We ran r2SCAN+rVV10 on the Mg3ZnS4 (100) surface (space group Pmn21, No. 31) and found that its E_surf is 0.7 J m⁻².
We ran r2SCAN on the GdPt5Sb (10-14) surface (space group R-3, No. 148) (remark: perhaps lowered by a distortion) and found that its E_surf is 1.4 J m⁻².
When Ba3In2Sn3 (space group Cmcm, No. 63) is calculated with r2SCAN+rVV10, the shear elastic modulus is 19 GPa and the tensile modulus is 47 GPa.
We ran r2SCAN+U, scaled to measurement on Mg2CdZnSe4 (space group I-42m, No. 121) and found that its Mn²⁺ luminescence energy from r2SCAN+U is 2.27 eV.